DFT results

According to r²SCAN+U, Nb3MoO8 (Cm) (remark: not an altermagnet) has a spin polarisation of a current along its best direction of 0.00 %, a largest altermagnetic splitting of 0.00 eV and a mean altermagnetic splitting of 0.000 eV.
At the r²SCAN+rVV10 level, the (001) surface plane of tetragonal V3Tc3MnRu (P4mm, no. 99) shows a surface energy of 2.57 J/m2.
According to PBEsol, monoclinic FePdAs3Se (P2_1, no. 4) has a volume of 16.6 Å³/atom.
According to r2SCAN, the (02-21) surface of Ta2Mn3Co (R-3m) has a surface energy of 2.65 J/m2.
At the r2SCAN level, the (10-10) surface of YSc2Bi2Te (P63/mmc) shows a work function of 3.81 eV.
According to r²SCAN+rVV10, tetragonal Zn3Fe2Ga4Te12 (I-42m, no. 121) has a density of 5.67 g/cm³, an energy above competing phases of 42 meV/atom and a cohesive energy of 3.05 eV/atom.
According to r2SCAN, the (111) surface plane of cubic ScIr3B (Pm-3m, no. 221) has a work function of 5.13 eV.
At the r2SCAN level, triclinic Cu7MgRh6O14 (P-1, no. 2) (remark: the magnetic order is undecided) shows a magnetic moment of 0.00 μB/atom.
At the r²SCAN+rVV10 level, monoclinic LaBiPdS5 (P2_1/c, no. 14) shows a volume of 24.3 Å³/atom.
At the r2SCAN level, tetragonal Co4Ge5 (P-4c2, no. 116) (treated as non-magnetic) shows a formation energy of -0.02 eV/atom.
According to r²SCAN+U, orthorhombic CuO (copper(II) oxide) (Cccm, no. 66) has a formation energy of -0.73 eV/atom. When CuO (C2/c) is measured, the formation enthalpy is -156.1 kJ/mol (298 K).
At the r2SCAN level, trigonal La3O4 (P-3m1, no. 164) shows a density of 5.87 g/cm³, an energy above competing phases of 88 meV/atom, a cohesive energy of 6.73 eV/atom and a states at Fermi level of 0.13 per eV per atom.